Computed values

When a neutral native O interstitial (O$_\text{i}$) in KO$_8$S$_2$V in R$\bar{3}$, No. 148 (36-atom supercell) is calculated with PBEsol, the maximum atomic displacement in the host lattice is 2.126 angstrom.

When the neutral Y vacancy (VY) (site 2 of 3) in I$_{10}$RuY$_6$ in P$\bar{1}$, No. 2 (34-atom supercell) is calculated with HSE06, the maximum atomic displacement in the host lattice is 0.277 angstrom.

We ran r2SCAN on a neutral B interstitial in TaMo2 in P-3m1 (36-atom cell) and found that its maximum atomic displacement in the host lattice is 0.455 angstrom.

When a neutral native Bi interstitial (Bi$_\text{i}$) in AgBiCuO$_4$ in Imma, No. 74 (28-atom supercell) is calculated with r2SCAN, the maximum atomic displacement in the host lattice is 2.011 angstrom.

When a neutral N interstitial defect (N$_\text{i}$) in Te$_4$TiZr in P2/m, No. 10 (48-atom supercell) is calculated with r²SCAN+D3(BJ), the maximum atomic displacement in the host lattice is 0.821 angstrom.

When the neutral O vacancy (VO) (3-fold site) in LMP in Cmcm, No. 63 (28-atom supercell) is calculated with r2SCAN (remark: not the ground state), the maximum atomic displacement in the host lattice is 0.173 angstrom.

We ran r2SCAN on a neutral H interstitial in PdPtSb2 in P-3m1 (36-atom cell) and found that its maximum atomic displacement in the host lattice is 0.176 angstrom.

When a neutral native P interstitial (P$_\text{i}$) in sodium trithiophosphate in Cmc2$_1$, No. 36 (32-atom supercell) is calculated with HSE06, the maximum atomic displacement in the host lattice is 0.935 angstrom.

We ran r2SCAN on a neutral native Au interstitial (Au$_\text{i}$) in AgAu$_{12}$Zn$_3$ in P4/mmm, No. 123 (32-atom supercell) (remark: doubtful: a label or description may not fit the structure that was computed) and found that its maximum atomic displacement in the host lattice is 2.151 angstrom.

We ran r2SCAN on a neutral Ba interstitial in Ba2FeTaO6 in P4/mmm (30-atom cell) (remark: not the ground state) and found that its maximum atomic displacement in the host lattice is 1.084 angstrom.

When a neutral native C interstitial (C$_\text{i}$) in C$_6$Hf$_3$NbTa$_2$ in P$\bar{1}$, No. 2 (24-atom supercell) is calculated with r2SCAN, the maximum atomic displacement in the host lattice is 0.225 angstrom.

We ran r2SCAN on a neutral native Al interstitial (Al$_\text{i}$) in AgAl$_7$ in R$\bar{3}$m, No. 166 (32-atom supercell) and found that its maximum atomic displacement in the host lattice is 0.774 angstrom.

When a neutral N interstitial defect (N$_\text{i}$) in IrMg$_3$Pt$_2$Y$_3$ in P31m, No. 157 (27-atom supercell) is calculated with r2SCAN, the maximum atomic displacement in the host lattice is 0.217 angstrom.

When the neutral Ga vacancy (VGa) (site 4 of 6) in Al$_2$Ga$_6$NP$_7$ in Pm, No. 6 (32-atom supercell) is calculated with r2SCAN, the maximum atomic displacement in the host lattice is 0.377 angstrom.

We ran r2SCAN on the neutral Bi vacancy (VBi) in BiLa$_2$Pd$_2$ in P4/mbm, No. 127 (30-atom supercell) and found that its maximum atomic displacement in the host lattice is 0.132 angstrom.

We ran r2SCAN on a neutral native Sn interstitial (Sn$_\text{i}$) in Ni$_2$PtSn$_4$ in R$\bar{3}$m, No. 166 (28-atom supercell) and found that its maximum atomic displacement in the host lattice is 2.373 angstrom.

When a neutral O interstitial defect (O$_\text{i}$) in AlMo$_2$W in P4$_2$/mmc, No. 131 (32-atom supercell) is calculated with r2SCAN, the maximum atomic displacement in the host lattice is 0.299 angstrom.

When a neutral La interstitial in La3W2N6 in I4/mmm (33-atom cell) is calculated with r2SCAN, the maximum atomic displacement in the host lattice is 0.642 angstrom.

When a neutral native Nb interstitial (Nb$_\text{i}$) in Mo$_2$NbO$_{10}$V in P4mm, No. 99 (28-atom supercell) is calculated with r2SCAN, the maximum atomic displacement in the host lattice is 0.782 angstrom.

When a neutral O interstitial defect (O$_\text{i}$) in disodium hexafluorozirconate in P$\bar{3}$1m, No. 162 (27-atom supercell) is calculated with PBEsol, the maximum atomic displacement in the host lattice is 1.067 angstrom.

We ran r2SCAN on a neutral H interstitial defect (H$_\text{i}$) in F$_6$PdZn$_2$ in P$\bar{3}$1m, No. 162 (27-atom supercell) and found that its maximum atomic displacement in the host lattice is 0.444 angstrom.

When a neutral native Cd interstitial (Cd$_\text{i}$) in Cd$_4$SSe$_3$ in Pm, No. 6 (32-atom supercell) is calculated with r2SCAN, the maximum atomic displacement in the host lattice is 0.354 angstrom.

When a neutral native Pd interstitial (Pd$_\text{i}$) in F$_6$PdSr in R$\bar{3}$, No. 148 (32-atom supercell) is calculated with r2SCAN, the maximum atomic displacement in the host lattice is 1.200 angstrom.

We ran r2SCAN on a neutral native Cd interstitial (Cd$_\text{i}$) in Cd$_4$F$_6$O in P4$_2$/nmc, No. 137 (44-atom supercell) and found that its maximum atomic displacement in the host lattice is 0.310 angstrom.